{"formula": "KSbS2", "sg": "R-3m", "xc": "TPSS", "remark": "doubtful", "orientationally averaged effective hole mass (harmonic average) [m_e]": 1.408}
{"formula": "MgZnSe2", "sg": "P63mc", "xc": "DFT-PBE", "orientationally averaged effective hole mass (harmonic average) [m_e]": 0.339, "shear modulus (VRH average) [GPa]": 20.14, "E_VRH [GPa]": 53.29, "C11 [GPa]": 78.74, "C12 [GPa]": 38.96}
{"formula": "ordered Al0.4Sc0.6N", "sg": "C2/m", "xc": "revPBE", "orientationally averaged effective hole mass (harmonic average) [m_e]": 0.428}
{"formula": "ordered WS1.5Se0.5", "sg": "Cm", "xc": "GFN1-xTB (tight binding)", "orientationally averaged effective hole mass (harmonic average) [m_e]": 0.635}
{"formula": "ordered Sn0.5Si0.5O2", "sg": "Pc", "case": "(001) in-plane biaxial strain of +3%", "xc": "DFT-r2SCAN", "remark": "doubtful", "orientationally averaged effective hole mass (harmonic average) [m_e]": 5.267}
{"formula": "GaTe", "case": "2D form, strained +2% along both in-plane axes", "xc": "DFT-PBEsol", "orientationally averaged effective hole mass (harmonic average) [m_e]": 1.496, "strain energy per atom [meV per atom]": 5.918, "average in-plane stress (tensile positive) [N/m]": 1.386}
{"formula": "CuPt-ordered In0.5Al0.5P", "case": "(0001) in-plane biaxial strain of -2.4%", "xc": "DFT-PBEsol", "orientationally averaged effective hole mass (harmonic average) [m_e]": 0.258, "strain energy per atom [meV per atom]": 13.61, "mean in-plane stress σ∥ (positive = tensile) [GPa]": -4.071}
{"formula": "TaScSr2O6", "sg": "P4/mmm", "xc": "DFT-r2SCAN", "remark": "doubtful", "orientationally averaged effective hole mass (harmonic average) [m_e]": 1.466}